Compound & Space group & Theory & Mean electron mass [electron masses] \\
\hline
K$_{2}$YBiS$_{4}$ & P2/m & AM05 & 0.42 \\
In$_{2}$GaAlP$_{3}$Sb & Cm & r2SCAN+D3(BJ) & 0.13 \\